DFT results

According to hybrid DFT (HSE06), an O vacancy with added 2 F near the interface of SiO2 on Si0.75Ge0.25(001) strained to Si (a-SiO₂ side of interface 1, d = 1.8 Å) (remark: one site in one model; its depth differs with its charge; not checked against measurements) has a binding energy (positive if bound) relative to 2 separate atoms of interstitial F 5.3 Å into the amorphous SiO2 (Fermi level at the VBM of Si0.75Ge0.25) of 4.92 eV, a binding energy (positive if bound) relative to 2 separate atoms of interstitial F 5.3 Å into the amorphous SiO2 (Fermi level at mid-gap of Si0.75Ge0.25) of 4.01 eV and a binding energy (positive if bound) relative to 2 separate atoms of interstitial F 5.3 Å into the amorphous SiO2 (Fermi level at the CBM of Si0.75Ge0.25) of 3.10 eV.